First-principles data

HSE06 predicts that orthorhombic PbS3Zr (Pnma) has a calculated bandgap of 1.46 eV.
r2SCANh gives WZ gallium(III) arsenide a calculated bandgap of 1.50 eV. Experiment gives GaAs (phase not stated) a band gap of 1.43 eV (near room temperature).